palladium diselenide (PdSe2) in P21/c, no. 14 by PBEsol+DMFT => largest lasting moment of a d shell in the paramagnet 0.034 μB, largest instantaneous moment of a d shell 0.850 μB, mass enhancement of the quasiparticles 1.051